a-MoO₃ with 4.1 OH/nm² (Mo native oxide model), reaction [C2H3O2]* + HfCl4 → Cl* + [C2H3O2]HfCl3* at a full inhibitor layer of acetic acid (bound by AcOH + OH* → C2H3O2* + H2O; 4.1 per nm²), less one molecule per cell,, in-plane cell area 1.46 nm², pressure of the gas 10 Pa
functional: transition-state theory on r2SCAN+rVV10
remark: not checked against measurements; a structure isn't fully relaxed; one patch of a glass that a learned potential made; other bonds change too; the product can fall back, so it assumes a further step that takes 1 s; the reference layer relaxed to a lower form; with estimated vibrations
log10 of the net rate per site in s⁻¹, ignoring competing reactions (150 °C): 1.7
log10 of the net rate per site in s⁻¹, ignoring competing reactions (250 °C): -1.3
log10 of the net rate per site in s⁻¹, ignoring competing reactions (350 °C): -3.3

reaction Rh(CH3CH(CH2)CH3)(PF3)2* → Rh(CH3C(CH2)CH3)(PF3)2* + H* on Al/Rh-terminated RhAl(110)
functional: harmonic transition-state theory on rev-vdW-DF2
remark: this method missed its lab check on barriers; further bonds break past the saddle
log10 of the forward rate constant in s⁻¹ (200 °C): 9.3
log10 of the forward rate constant in s⁻¹ (300 °C): 10.1
log10 of the forward rate constant in s⁻¹ (400 °C): 10.6

Ag on Ru's site in amorphous Ru80P20, mean over sites
functional: r²SCAN
remark: a learned potential made the glass
Bader charge of Ag: -0.03 e
Bader volume of Ag: 14.5 Å³
magnetic moment of Ag: 0.0 μB
distance from Ag to its nearest atom: 2.51 Å

ZnO (zinc oxide), As substituting for Zn (As_Zn), charge +2, spin 1/2, about C3v symmetry, nucleus: O with 4 Zn at 1.96 to 2.03 Å, 3.1 Å from the atom with the most spin
functional: r2SCAN on HSE06 geometries
remark: this charge is never the stable one; in a test radical the isotropic part was over 25% off the all-electron value
isotropic ¹⁷O hyperfine coupling a: -12.2 MHz
axial ¹⁷O hyperfine coupling b (A∥ = a + 2b): -2.32 MHz

vapor-phase elimination of atomic F from TaF₅ to give TaF₄
functional: B2GP-PLYP-D3(BJ)//ωB97X-D3(BJ)
remark: not checked against measurements
bond dissociation energy at 0 K: 6.02 eV

isolated neutral Ge–Os diatomic system, lowest electronic state found, relative to the separated-atom limit
functional: scalar-relativistic PBE0
remark: not checked against measurements
interaction energy (0.8 Å apart): 482.1 eV
interaction energy (0.9 Å apart): 292.7 eV

RhCl(CO)2 adsorbed on Rh(111)
functional: rev-vdW-DF2
remark: this method missed its lab check on binding energies
harmonic free energy of adsorption at 10 Pa (200 °C): -2.17 eV
harmonic free energy of adsorption at 10 Pa (300 °C): -1.88 eV
harmonic free energy of adsorption at 10 Pa (400 °C): -1.60 eV

TiSi2 (Fddd), free-standing 1.07 nm thick (001) film, with a the shortest axis and c the longest, 5 atomic layers, 300 K, current along [100]
functional: PBEsol on rescaled r2SCAN geometries
remark: not checked against measurements; functionals differ widely on its moments
ballistic conductance per width (Fermi level shifted by -0.2 eV): 5.79 G₀/nm
ballistic conductance per width (Fermi level shifted by -0.1 eV): 5.95 G₀/nm
ballistic conductance per width (Fermi level shifted by +0.1 eV): 7.92 G₀/nm
ballistic conductance per width (Fermi level shifted by +0.2 eV): 8.82 G₀/nm

hydrogenated amorphous silicon carbonitride (SiCN:H) with 39% H (modelled as Si36N22C28H54), one CH4 molecule, at one cell's bottleneck, in a ring of 12 Si, 5 C and 7 N atoms, centred 1.4 Å from the nearest atom of the undisturbed glass, closest contact H to H 1.85 Å, at the transition state
functional: r2SCAN+rVV10
remark: the glass is a bond-switching model
harmonic wavenumber of the guest with the glass held still (highest mode): 3260 cm-1
harmonic wavenumber of the guest with the glass held still (2nd highest mode): 3200 cm-1
harmonic wavenumber of the guest with the glass held still (3rd highest mode): 3130 cm-1
harmonic wavenumber of the guest with the glass held still (4th highest mode): 3020 cm-1
harmonic wavenumber of the guest with the glass held still (5th highest mode): 1580 cm-1
harmonic wavenumber of the guest with the glass held still (6th highest mode): 1550 cm-1

Si(OSiH₃)₃-GeH₃ + OH⁻(aq) (Si–Ge cleavage, cluster model of SiGe under native oxide), 3 extra explicit H2O, [etchant] = 1 M, associative pathway
functional: ωB97M-V/C-PCM//B3LYP-D4
remark: this method missed its lab check; ωB97M-V's barriers for Ge and SiGe are far above those from measured etch rates
Gibbs energy barrier at 25 °C (largest rise from the reactants or any minimum reached first): 44.2 kJ/mol
log10 of the Eyring rate per bond in s⁻¹ (25 °C, 1 mol/L of etchant): 5.1

gas-phase dissociative ionization e⁻ + Ti(NMe2)2 → Ti(NMe2) + NMe2⁺ + 2 e⁻
functional: ωB97M-V//ωB97X-D3(BJ)
remark: not checked against measurements; a ground state's spin is unsure; the ion is taken intact, though it has a lower isomer
thermochemical threshold energy at 0 K: 12.28 eV

a-In–Ga–Zn–O with cation ratio In:Ga:Zn = 1:1:2, O vacancy holding one H (charge 0; as H on metal; the missing O was bonded to 2 In and 2 Zn; nearest metals In at 1.9 Å, Zn at 2.0 Å, Zn at 2.2 Å, In at 2.7 Å and Zn at 3.5 Å)
functional: LAK on r2SCAN geometries
remark: not checked against measurements; a learned potential made the glass; this form is never the stable one in HSE06
standard deviation of the whole ESR pattern from In, Ga and H hyperfine splittings: 626.2 mT
standard deviation of the whole ESR pattern from In, Ga and H hyperfine splittings (without the nucleus that adds most): 24.0 mT
participation ratio of the spin (as a share of a cell of about 160 atoms): 0.028

cubic BN (F4̄3m), antimony on a nitrogen site at a coherent twin boundary (CTB) on (111), rotation-type twin, total supercell charge 0
functional: PBEsol on r2SCAN geometries
remark: not checked against measurements
segregation energy (on the site nearest the fault plane, negative if bound): -0.308 eV

amorphous InGaZnO4, Zn atom (bonded to 4 O; 3.64 Å from the defect) at an O vacancy (charge +2; the missing O was bonded to 1 In and 2 Zn; nearest metals In at 2.2 Å, Zn at 2.4 Å, Zn at 2.5 Å, Ga at 2.7 Å and Ga at 2.8 Å)
functional: r²SCAN
remark: such values missed their lab check; a learned potential made the glass
quadrupole coupling C_Q of ⁶⁷Zn: -28.3 MHz
field-gradient asymmetry η: 0.26

GaN (gallium nitride), Cd substituting for Ga (Cd_Ga), defect charge -1, concentration 1e20 cm⁻³, carrier-phonon scattering not included
functional: r2SCAN + T-matrix and Boltzmann transport
remark: this method missed its lab check on dopants that give free carriers
mean phonon-defect scattering rate from the mass change alone (1 THz): 0.018 ns⁻¹
mean phonon-defect scattering rate from the mass change alone (1.5 THz): 0.10 ns⁻¹
mean phonon-defect scattering rate from the mass change alone (2 THz): 0.37 ns⁻¹
mean phonon-defect scattering rate from the mass change alone (3 THz): 3.3 ns⁻¹
mean phonon-defect scattering rate from the mass change alone (4 THz): 28 ns⁻¹
mean phonon-defect scattering rate from the mass change alone (6 THz): 18 ns⁻¹

single Na atom on suspended single-layer GaS with one V_S in the top face
functional: HSE06+rVV10 on r2SCAN+rVV10 geometries
remark: the same calculation in r2SCAN+rVV10 missed its lab check
binding energy (at its deepest site, against the free atom, positive if bound): 1.81 eV
energy relative to the free atom (at the transition state for passing through): 1.42 eV
energy relative to an adatom on the pristine sheet (at its deepest site): -1.01 eV
energy relative to an adatom on the pristine sheet (at the transition state for passing through): 2.22 eV